Tl<sub>3</sub>U<sub>2</sub>NpSe<sub>6</sub> (C2/m, #12) | r²SCAN+rVV10 | energy above the convex hull 5 meV atom⁻¹ | cohesion energy 4.61 eV per atom | crystallographic density D<sub>x</sub> 8.29 g/cm³ | SOC-corrected formation energy -1.186 eV per atom
CuAlAsO (P4/nmm, #129) | r²SCAN | reflectivity at 450 nm 57 % | reflectivity at 550 nm 53 % | reflectivity at 633 nm 49 % | reflectivity at 650 nm 50 %
Y<sub>2</sub>Rh<sub>3</sub>Ge (R-3m, #166) | r²SCAN | atomic volume 17.6 Å³/atom
Y<sub>2</sub>Pt<sub>3</sub>Al<sub>4</sub>Ge (P-4m2, #115) | r²SCAN | crystallographic density D<sub>x</sub> 8.48 g/cm³
Sr<sub>3</sub>GdCoO<sub>6</sub> (R-3c, #167) | r²SCAN+U | electron density-of-states effective mass 17 m0 | electron effective density of states (Nc) at 300 K 1.8e+21 cm⁻³ | energy offset of the next same-spin conduction band 0.00 eV | exchange splitting between the conduction band minima of the two spin channels 0.01 eV | hole effective mass m<sub>p</sub>* 2.6 m0 | density of states effective mass of holes 1.7 m0
Ba<sub>4</sub>SrInGa<sub>5</sub> (P-6m2, #187) | r²SCAN | computed energy band gap 0.00 eV
Ba<sub>6</sub>Sb<sub>2</sub>PI<sub>3</sub> (C2/m, #12) | r²SCAN+rVV10 | per-atom electron population of the occupied P(3p) states 5.0 | mean energy of the filled phosphorus 3p states measured from the valence band edge -0.63 eV | per-atom electron population of the occupied I(5p) states 5.7 | mean energy of the filled iodine 5p states measured from the valence band edge -3.70 eV
Y<sub>2</sub>MgNi<sub>4</sub>Sn<sub>3</sub> (P-4m2, #115) | r²SCAN | V<sub>zz</sub> at the Y nucleus 2.14 ×10²¹ V/m² | EFG asymmetry parameter η at the Y site 0.70 | V<sub>zz</sub> at the Mg nucleus 0.22 ×10²¹ V/m² | EFG asymmetry parameter η at the Mg site 0.00 | magnitude of e²qQ/h at the Mg site 1.04 MHz | highest-frequency Mg NQR line 0.313 MHz
La<sub>2</sub>FeGa<sub>6</sub> (Fm-3m, #225) | r²SCAN | lanthanum 5d density of states at the Fermi energy per eV per lanthanum atom 0.31 | lanthanum 4f density of states at the Fermi energy per eV per lanthanum atom 0.093 | iron 3d density of states at the Fermi energy per eV per iron atom 0.76 | gallium 4s density of states at the Fermi energy per eV per gallium atom 0.035 | gallium 4p density of states at the Fermi energy per eV per gallium atom 0.17
CoIr<sub>4</sub>Ga<sub>3</sub> (I4/mmm, #139) | r²SCAN | electronic density of states N(E<sub>F</sub>) with SO coupling 0.20 per eV per atom
Au3ZnGa2 (Pmmn) | r²SCAN | plasma energy 5.87 eV | root mean square (RMS) electron velocity on the Fermi surface 10.9 ×10⁵ m/s | bulk resistivity × electron mean free path 16.4 ×10⁻¹⁶ Ω m² | smallest principal plasma frequency 5.76 eV | ω<sub>p</sub>,max 5.94 eV | ρ × λ (best axis) 15.6 ×10⁻¹⁶ Ω m²
BaAg<sub>2</sub>(CO<sub>3</sub>)<sub>2</sub> (P-3, #147) | r²SCAN+rVV10 | ΔE(VB1–VB2) 0.00 eV
RbBiGe<sub>2</sub>Cl<sub>8</sub> (P-1, #2) | r²SCAN+rVV10 | ΔE<sub>f</sub> -1.24 eV per atom
Ca3Au4Zn2 (C2/m) | r²SCAN | reflectance trough wavelength 500 nm | R<sub>min</sub> at the reflectivity dip 56 %
RbAg3Cd(CN)6 (P312) | r²SCAN | atomic volume 21.1 Å³/atom
Sr8AuAs5 (I-4) | r²SCAN+rVV10 | electron effective mass in the ab plane 4.0 m0 | electron effective mass along c 1.5 m0
YPd<sub>6</sub>Cu (P4/mmm, #123) | r²SCAN | interband imaginary permittivity ε″ at 3 eV 16 | interband imaginary permittivity ε″ at 5 eV 7.0
BaNp<sub>2</sub>F<sub>11</sub> (Ima2, #46) | r²SCAN+U | saturation magnetization 0.21 T
BaGa2Ge2O8 (P21/c) | r²SCAN shifted to the HSE06 gap | principal refractive index at 589 nm (axis inclined 5° to c) 1.68 | refractive index (589 nm, nearly ⊥ bc plane) 1.69 | refractive index along the b axis at 589 nm 1.69
HfLaN3Ta (P2_1/m) | r²SCAN | interband imaginary permittivity ε″ at 3 eV 9.2 | interband imaginary permittivity ε″ at 5 eV 5.9
Ca<sub>2</sub>Ta<sub>2</sub>O<sub>7</sub> (Cmc2<sub>1</sub>, #36) | r²SCAN | effective mass of electrons along the crystallographic a axis 0.40 m0 | electron effective mass along c 1.2 m0 | electron effective mass along [010] 2.4 m0
Y<sub>2</sub>PdCuGa<sub>4</sub> (Amm2, #38) | r²SCAN | reflectivity at 450 nm 51 % | reflectivity at 550 nm 53 % | reflectivity at 633 nm 57 % | reflectivity at 650 nm 58 %
BaCaCu<sub>2</sub>Zn<sub>2</sub> (P-3m1, #164) | r²SCAN | N(E<sub>F</sub>) 0.53 per eV per atom
Ru<sub>2</sub>MoGe (P4/mmm, #123) | r²SCAN | bare intraband plasma frequency ħω_p 6.18 eV | minimum unscreened plasma energy over polarizations 4.42 eV | solar absorptivity of the opaque material 39 % | visible light transmission (VLT) through a 10 nm film 15 % | width of the energy range where the principal components of Re ε differ in sign 0.00 eV | average imaginary part of the interband relative permittivity (800–2500 nm) 25
Ni3PtAl4 (R3) | r²SCAN | nickel 3d density of states at the Fermi energy per eV per nickel atom 0.29 | platinum 5d density of states at the Fermi energy per eV per platinum atom 0.13 | aluminum 3p density of states at the Fermi energy per eV per aluminum atom 0.16
Ba<sub>3</sub>Ag<sub>4</sub> (C2/m, #12) | r²SCAN | atomic volume 33.7 Å³/atom
LiSr<sub>2</sub>Fe<sub>2</sub>N<sub>3</sub> (C2/c, #15) | r²SCAN | C11 120 GPa | C12 44.3 GPa | C13 61.2 GPa | C22 172 GPa | C23 45.9 GPa | C33 116 GPa
CaMnF<sub>5</sub> (P2<sub>1</sub>/c, #14) | r²SCAN+U | minimum manganese–fluorine bond distance d<sub>min</sub> 1.83 Å | minimum calcium–fluorine bond distance d<sub>min</sub> 2.22 Å
AgMn(SO<sub>4</sub>)<sub>2</sub> (C2/m, #12) | r²SCAN+U | average atomic basin volume of silver from Bader analysis 19.1 Å³ | average atomic basin volume of manganese from Bader analysis 7.9 Å³ | average atomic basin volume of sulfur from Bader analysis 3.5 Å³ | average atomic basin volume of oxygen from Bader analysis 14.4 Å³
C<sub>8</sub>H<sub>20</sub>Cl<sub>4</sub>MoO<sub>2</sub> (P2<sub>1</sub>/c, #14) | r²SCAN+rVV10 | energy above the convex hull 88 meV atom⁻¹ | cohesion energy 4.01 eV per atom | crystallographic density D<sub>x</sub> 1.82 g/cm³
C28H18Eu2N4O16S2 (P-1) | r²SCAN+rVV10 | minimum oxygen–sulfur bond distance d<sub>min</sub> 1.45 Å | minimum europium–oxygen bond distance d<sub>min</sub> 2.32 Å
Cu5Au6Sb (P2/m) | r²SCAN | average imaginary part of the interband relative permittivity (800–2500 nm) 55